Formula & System & Method & Remark & Core-level Si 2p3/2 binding energy (from the vacuum level of the adsorbate-free surface, calibrated to one measured line) [eV] & Core-level Si 2p3/2 binding-energy shift (relative to the substrate's own line) [eV] & Initial-state part of the Si 2p3/2 shift (relative to the substrate's own line) [eV] & Final-state (screening) part of the Si 2p3/2 shift (relative to the substrate's own line) [eV] \\
\hline
dried amorphous SiO2, with strained, exposed Si and 1.4 free OH per nm² & surface Si atom (bonded to 4 O, and to O of the adsorbate; 1.5 Å below the adsorbate-free surface's top heavy atom) beside intact adsorbed butanal, coverage 0.69 per nm² & r2SCAN ΔSCF on r2SCAN+rVV10 geometries & its lab check passed, but had no case like this; one small patch, and a learned potential made the glass; the surface is metastable, as it has a lower form; at best metastable, as a reacted form is lower & 109.53 & 0.72 & 0.97 & -0.25 \\